Simulation summary

PBEsol (partly with r²SCAN force constants) + T-matrix and Boltzmann transport predicts that the point defect S_As in zinc-blende InAs (+1 charge state, excluding phonon scattering by free carriers) (remark: the same calculation in r2SCAN missed its lab check on dopants that give free carriers; the defect's scattering is probably a little low; the host's gap nearly or wholly closes in this functional) has a n_defect for a 10% reduction in κ_L at 300 K of 5.3e+19 cm^-3.